## Ca2O6PdZr (space group Fm-3m)
r2SCAN results
remark: doubtful
orientationally averaged effective hole mass (harmonic average): 1.935 m₀

## wurtzite GaP (space group P63mc), at 4 GPa
SCAN+rVV10 results
orientationally averaged effective hole mass (harmonic average): 0.291 m₀
experimental value: GaP (phase not stated) at ambient pressure: hole mass = 0.6 m_e (4 K)

## SrNiSO6 (space group P312), +1% biaxial strain in the (0001) plane
PBEsol results
orientationally averaged effective hole mass (harmonic average): 2.563 m₀
strain energy Es: 2.002 meV/atom
average in-plane stress (σxx + σyy)/2 (tensile > 0): 3.076 GPa

## C8H20Cl4Se2Sn (space group P21/c), 2 GPa
rVV10 results
orientationally averaged effective hole mass (harmonic average): 2.403 m₀

## OSe3Te (space group P1), (001) in-plane biaxial strain of +3%
TASK results
orientationally averaged effective hole mass (harmonic average): 0.826 m₀

## C2H6N10O2 (space group P-1), 1.5 GPa
GLLB-SC results
remark: doubtful
orientationally averaged effective hole mass (harmonic average): 3.421 m₀

## Mg3Cd3Se4Te2 (space group P3m1)
PBEsol results
orientationally averaged effective hole mass (harmonic average): 0.294 m₀
VRH shear modulus G: 14.15 GPa
polycrystalline Young's modulus (Hill): 38.45 GPa
second-order elastic constant C11: 69.08 GPa
second-order elastic constant C12: 35.78 GPa

## Ba5O15Sb3Ta (space group P3m1)
PBEsol results
orientationally averaged effective hole mass (harmonic average): 1.451 m₀

## LuBiAl2O6 (space group P4/mmm)
OFR2 results
remark: doubtful
orientationally averaged effective hole mass (harmonic average): 1.016 m₀

## nitrogen (space group Immm), 1.5 GPa
LDA results
remark: doubtful
orientationally averaged effective hole mass (harmonic average): 3.864 m₀

## ordered ZnTe0.5Se0.5 (space group P-4m2)
PBEsol+U+D4 results
orientationally averaged effective hole mass (harmonic average): 0.211 m₀

## CuAu-ordered CuInS2 (space group P-4m2)
r2SCAN results
orientationally averaged effective hole mass (harmonic average): 0.235 m₀
median photon energy hν for optical transitions: 4.530 eV
experimental value: CuInS2 (roquesite, I-42d): hole mass = 1.3 m_e (Hall effect)